DFT results

[r2SCAN ΔSCF] Ti3AlC–monoclinic HfO2–Ti3AlC junction with all three layers (001)-oriented, Hf atom (bonded to 5 O at 1.97 to 2.30 Å and 1 B at 2.58 Å; bonded to the added B; 2.6 Å into the monoclinic HfO2(001) from the electrode's outer plane) at interstitial B (0.6 Å outside the electrode's outer plane) in a stack (remark: atoms' shifts narrowly missed their lab check; one small model of the interface; the stack's own moments are left out; a final state screened by an electron from the metal, up to 1 eV under the poorly screened one; the oxide's binding energies are probably too high): difference of the Hf 4f binding energy from that of gaseous HfF4 (the solid's counted from the Fermi level, and the gas's from the vacuum level) = -8.99 eV